DFT results

[r2SCAN+rVV10] reconstructed clean β-Si3N4(0001) surface after replacement of 5.3 N atoms per nm² with 3 F each, surface unit cell of 1.50 nm² (remark: a rebuilt layer, which a real surface needn't reach; from a provisional projection): average ICOHP of the intact Si–N back bonds before surface modification (lifted surface Si bonded to 3 added F) = -9.37 eV, mean post-modification ICOHP of the unbroken back bonds to nitrogen for a lifted surface silicon atom bonded to 3 of the added fluorine atoms = -7.96 eV
[r2SCAN+rVV10] AlN(0001), with NH2 on three in four of the top Al atoms and NH3 on the rest, after adsorbing 8.0 HF per nm², 1.00 nm² cell (remark: from a provisional projection; the polar slab has an unscreened field): pre-modification mean ICOHP of the back bonds to N that survive, at surface Al that becomes bonded to 1 added F = -5.61 eV, final-state average ICOHP of the unbroken back bonds to N of surface Al atoms having 1 added F neighbors = -5.64 eV